Calculated properties

Crystal	Space group	System	Method	Remark	Result
ZrSe2I2	C2/m	-	rVV10	-	lowest zone-center optical phonon frequency (negative if imaginary) 43.09 cm⁻¹
monoclinic La$_{2}$PtGa (100) surface	P2$_{1}$/m, #11	film 11.4 angstroms in thickness	HSE06 hybrid DFT	-	electronic density of states near the Fermi level (within about 0.2 eV) 0.704 states/eV per atom
tetragonal CuIn$_{3}$P$_{2}$Te$_{2}$	P-4m2, #115	S at the P position (S$_\text{P}$), 1 out of 8	DFT (PBEsol)	-	calculated E$_{LUMO}$ − E$_{HOMO}$ 0.000 eV
hexagonal ScAgGa	P-6m2, #187	Pd at the Ag position (Pd$_\text{Ag}$), Pd doping level: 25%	DFT-LDA	-	electronic density of states near the Fermi level (within about 0.4 eV) 0.645 states/eV per atom
tetragonal La$_{4}$Cu$_{2}$O (100) surface	I4/mmm, #139	film 7.4 angstroms in thickness	r2SCAN meta-GGA	-	mean nearest-neighbour distance 2.637 Å; distance between the top and bottom atomic planes of the slab 5.323 Å; shortest interatomic distance 2.493 Å
Ba3PtPd4Au4	P2	-	r2SCAN meta-GGA	doubtful: the k-mesh, or the interpolation on it, may be too coarse	lattice parameter a 9.791 Å; cell parameter along the c axis 9.870 Å
delafossite YCuO$_{2}$	R-3m, #166	Ti at the Y position (Ti$_\text{Y}$), 1 out of 7	PBEsol+U	-	net magnetic moment of the simulation cell (spin only) 1 μB; maximum local spin moment 0.897 μB
tetragonal Sc$_{3}$CoZn$_{2}$	P4/mmm, #123	-	HSE06 hybrid DFT	-	electronic density of states near the Fermi level (within about 0.4 eV) 0.487 states/eV per atom; spin polarisation near the Fermi level 10.68 %; maximum local spin moment 1.653 μB